Simulation summary

V2AlFe5 intermetallic [C222, no. 21]
functional: GGA-PBEsol
remark: doubtful
ΔEf: -0.14 eV/atom

Sc2NiAl4Si2 [I4/mmm], (001) surface, 9.3 Å film
functional: HSE
calculated electronic band gap: 0.00 eV

Co3Cu intermetallic [P4/mmm, no. 123], (110) slab, film thickness 8.7 Å
functional: HSE
calculated electronic band gap: 0.00 eV

titanium tungsten carbide Ti2WC2 [R3m, no. 160], hafnium-on-titanium substitution (3-fold site), 1/14 substitution
functional: GGA-PBEsol
density of electronic states g(E) within roughly 0.4 eV on either side of the Fermi level: 0.369 states/eV per atom

gallium aluminum phosphide Ga2AlP3 [Cm, no. 8], neutral missing phosphorus atom (site 4 of 6), supercell of 36 atoms
functional: DD-r2SCANH
calculated largest energy gap near the Fermi level: 0.973 eV
calculated electronic gap between occupied and empty levels: 0.493 eV
total magnetization of the cell: 1 μ_B
highest spin moment of any atom: 0.198 μ_B

calcium platinum oxide Ca2PtO4 [Cmmm, no. 65], neutral missing calcium atom, supercell of 28 atoms
functional: GGA-PBEsol
remark: doubtful: the moment doesn't fit the electron count, so bands are partly filled on this k-mesh
total magnetization of the cell: 0.946 μ_B
highest spin moment of any atom: 0.092 μ_B

Ir2Pt intermetallic [P-3m1, no. 164], (0001) slab, film thickness 13.4 Å
functional: HSE
calculated electronic band gap: 0.00 eV

MgCu2-type PuAl2, hafnium-on-plutonium substitution, 1/16 substitution
functional: r²SCAN
remark: doubtful: the cell isn't fully relaxed
total magnetization of the cell: 5.998 μ_B
highest spin moment of any atom: 5.141 μ_B

OsBiSe [P21/c], (010) surface, 16.0 Å film
functional: GGA-PBEsol
surface energy: 1.10 J/m²

ordered Sn0.4Ge0.2Si0.4 [P-1, no. 2], bismuth-on-tin substitution (next to 1 Ge, 2 Si and 1 Sn), 1/12 substitution
functional: GGA-PBEsol
density of electronic states g(E) within roughly 0.4 eV on either side of the Fermi level: 0.181 states/eV per atom

Pd3Ni4Ge4 [Imm2], Al substituting for Ge (9-fold site), 1 in 12
functional: HSE03
density of electronic states g(E) within roughly 0.4 eV on either side of the Fermi level: 0.329 states/eV per atom

ordered Hf2.5Ti0.5Rh2(110) surface [P4/mmm, no. 123], film thickness 9.2 Å
functional: r²SCAN
vacuum work function: 3.99 eV